At the LDA level, half-Heusler MnCoTe shows a density of states within about 0.2 eV of the Fermi energy of 0.417 states/eV per atom, a Fermi-surface average of vF of 4.612 10⁵ m/s, a spin polarization ratio near the Fermi energy of 99.99 % and a largest on-site spin moment of 3.738 μ_B. According to PBE, CoAl5 in P2/m (+1% biaxial strain in the (001) plane) has a density of states within about 0.2 eV of the Fermi energy of 0.390 states/eV per atom, an E_strained − E_unstrained of 1.165 meV atom⁻¹ and a mean in-plane stress (negative in compression) of 1.454 GPa. According to LAK, LaPd₂Sb₂ in P4/nmm has a density of states within about 0.2 eV of the Fermi energy of 0.334 states/eV per atom. At the revPBE level, NiAs-type CuSn shows a density of states within about 0.2 eV of the Fermi energy of 0.312 states/eV per atom and a Fermi-surface average of vF of 11.84 10⁵ m/s. According to PBEsol, TlAl2CAs in P4mm (+2% biaxial strain in the (001) plane) (remark: doubtful: the average over energy may be far from the value at the Fermi level itself, and can even change the other way) has a density of states within about 0.2 eV of the Fermi energy of 0.068 states/eV per atom. According to revPBE, GeSiCSn in P3m1 has a density of states within about 0.2 eV of the Fermi energy of 0.219 states/eV per atom. According to PBEsol, Hf₂CGe in Imm2 has a density of states within about 0.2 eV of the Fermi energy of 0.680 states/eV per atom and a Fermi-surface average of vF of 3.441 10⁵ m/s. At the PBEsol level, Zn₂Si in I4₁/amd (in the Zn₂Ge lattice) shows a density of states within about 0.2 eV of the Fermi energy of 0.395 states/eV per atom. According to optB88-vdW, T′-La₂CuO₄ (remark: doubtful) has a density of states within about 0.2 eV of the Fermi energy of 0.167 states/eV per atom. At the PBE level, EuPdNiAs₂ in P4/nmm (in the EuPdPtAs₂ lattice) (remark: doubtful) shows a density of states within about 0.2 eV of the Fermi energy of 1.136 states/eV per atom and a spin polarization ratio near the Fermi energy of 51.30 %. At the LAK level, InB4As5 in R3m (remark: doubtful) shows a density of states within about 0.2 eV of the Fermi energy of 0.193 states/eV per atom. At the LDA level, TaNbC₂ in P6̄m2 (+1.6% biaxial (0001) strain at constant perpendicular cell length) shows a density of states within about 0.2 eV of the Fermi energy of 0.430 states/eV per atom, a Fermi-surface average of vF of 6.293 10⁵ m/s, an E_strained − E_unstrained of 12.54 meV atom⁻¹ and a mean in-plane stress (negative in compression) of 9.449 GPa. According to PBE, ZrTaCSi in R3m has a density of states within about 0.2 eV of the Fermi energy of 0.640 states/eV per atom and a Fermi-surface average of vF of 4.072 10⁵ m/s. According to PBEsol, Sc₃Mn₃Sn₂ in P6̄m2 has a density of states within about 0.2 eV of the Fermi energy of 0.837 states/eV per atom, a spin polarization ratio near the Fermi energy of -35.23 % and a largest on-site spin moment of 3.237 μ_B. At the PBEsol level, AuIn₂ in Fm3̄m shows a density of states within about 0.2 eV of the Fermi energy of 0.347 states/eV per atom, a Fermi-surface average of vF of 11.43 10⁵ m/s, an arithmetic mean of the Voigt and Reuss shear moduli of 22.49 GPa, a Hill-averaged Young's modulus of 61.17 GPa, a single-crystal elastic constant C11 of 97.22 GPa and a single-crystal elastic constant C12 of 60.48 GPa. At the LAK level, NiAl₂ in Immm (applied [010]–[001] shear of +1.2%) shows a density of states within about 0.2 eV of the Fermi energy of 0.264 states/eV per atom and a Fermi-surface average of vF of 7.498 10⁵ m/s. According to vdW-DF-cx, FePtPdNi in R3m ((101̄0) biaxial strain, ε = +1%) has a density of states within about 0.2 eV of the Fermi energy of 0.988 states/eV per atom, a Fermi-surface average of vF of 3.477 10⁵ m/s, a spin polarization ratio near the Fermi energy of -48.72 % and a largest on-site spin moment of 2.821 μ_B. According to r2SCAN, PbCdSSe in P4/mmm has a density of states within about 0.2 eV of the Fermi energy of 0.116 states/eV per atom. At the PBE+D3(BJ) level, Cu₄InBi in P6̄m2 (at a pressure of 12 GPa) shows a density of states within about 0.2 eV of the Fermi energy of 0.305 states/eV per atom. According to PBE, Ni₂AgSn in Fm3̄m has a density of states within about 0.2 eV of the Fermi energy of 0.542 states/eV per atom and a Fermi-surface average of vF of 6.402 10⁵ m/s. At the PBEsol level, GeNbO₄ in R3̄m shows a density of states within about 0.2 eV of the Fermi energy of 0.266 states/eV per atom. At the r2SCAN level, ZrNbWC3 in P3m1 shows a density of states within about 0.2 eV of the Fermi energy of 0.344 states/eV per atom. At the r2SCAN level, Sn₃Ge₅ in P4̄3m shows a density of states within about 0.2 eV of the Fermi energy of 0.030 states/eV per atom. At the SCAN level, Cd₃B₂Pb₃C₂ in P6̄m2 (in the Cd₃B₂Sn₃C₂ lattice) shows a density of states within about 0.2 eV of the Fermi energy of 0.360 states/eV per atom.